DFT results

decomposition of chemisorbed or physisorbed SiF$_{2}$ to surface-bound SiF and F on Co/Si-terminated CoSi$_{2}$(110) / rev-vdW-DF2 / breaking Si-F bond distance at the TS 1.99 Å / abs(ν$_{imag}$) at the TS, rigid slab 130 cm-1 / net charge on the adsorbate at the saddle point (Bader partitioning) -0.48 e / E$_{ZPE}$(TS) − E$_{ZPE}$(IS) -0.04 eV
decomposition of chemisorbed or physisorbed SiF$_{3}$N(CH$_{3}$)$_{2}$ to surface-bound SiF$_{2}$N(CH$_{3}$)$_{2}$ and F on Si/Ti-terminated Ti$_{5}$Si$_{3}$(0001) / rev-vdW-DF2 (remark: the program warned about an electronic state; the barrier may be too low, as DFT didn't follow the whole path) / breaking Si-F bond distance at the TS 2.27 Å / abs(ν$_{imag}$) at the TS, rigid slab 96 cm-1 / net charge on the adsorbate at the saddle point (Bader partitioning) -1.22 e / E$_{ZPE}$(TS) − E$_{ZPE}$(IS) -0.02 eV
dissociation of adsorbed SiF$_{2}$I into adsorbed SiFI and F on Mo/Si-terminated tetragonal MoSi$_{2}$(110) / rev-vdW-DF2 / breaking Si-F bond distance at the TS 2.30 Å / abs(ν$_{imag}$) at the TS, rigid slab 127 cm-1 / net charge on the adsorbate at the saddle point (Bader partitioning) -0.89 e / E$_{ZPE}$(TS) − E$_{ZPE}$(IS) -0.03 eV